{"formula": "CuAu-I ordered In0.5Ga0.5As", "sg": "P-4m2, tetragonal", "case": "Tc replacing Ga, μ_tot(q = +1) = 1 μB, μ_tot(q = 0) = 0 μB", "xc": "HSE06 + one-dimensional multiphonon theory", "remark": "other routes probably dominate; such values missed their lab check badly, and real capture can be far faster", "direct multiphonon rate coefficient for hole capture at T = 300 K into the defect with initial charge q = 0 [cm³/s]": 9.8e-12, "Ea of the hole-capture cross-section σp(T) around 300 K (initial charge state q = 0) [eV]": 0.05}